Simulation summary

- wurtzite GaN, Fe interstitial defect, charge +2, spin 2, about Cs symmetry, nucleus: Ga with 4 N at 1.93 to 1.99 Å, 3.91 Å from the atom with the most spin: HSE (remark: the isotropic part lacks core polarization) Fermi contact term for ⁶⁹Ga 18.6 MHz, axial hyperfine coupling constant b of ⁶⁹Ga (with A∥ = a + 2b) 1.69 MHz
- O-deficient site (V_O) with added F close to the a-SiO$_2$/a-InGaZnO$_4$ interface, at a depth of 6.4 Å in amorphous InGaZnO$_4$ from interface 1: HISS (remark: one site in one model; not checked against measurements) binding energy E$_b$ referenced to an isolated F atom, positive for a bound state, with the defect charge unchanged at +1 6.21 eV, binding energy with respect to atomic F (positive = exothermic binding) at E$_F$ = E$_C$ of amorphous InGaZnO$_4$ 5.38 eV